Co1 Fe1 Mg1 O4 (Imma) was studied in r²SCAN+U, where its E_form equals -1.87 eV atom⁻¹.

Within r²SCAN+D4, I4 Te1 W3 (P-1) is found to have an E_form of -0.13 eV atom⁻¹.

Within r²SCAN+U, Cs2Fe(SO4)F2 (P21/m) is found to have an E_form of -2.25 eV atom⁻¹.

Within r²SCAN+U, B2 Fe3 O7 (P-1) is found to have an E_form of -2.04 eV atom⁻¹.

Al1 F6 Zr1 (Fm-3m) was studied in PBE, where its E_form equals -3.39 eV atom⁻¹.

Within r2SCAN, N4 Ti3 V1 (Pm-3m) is found to have an E_form of -1.79 eV atom⁻¹.

Au1 C2 K3 N2 (P-3m1) was studied in r2SCAN, where its E_form equals -0.33 eV atom⁻¹.

Fe(OH)2F (C2221) was studied in r2SCAN, where its E_form equals -1.50 eV atom⁻¹.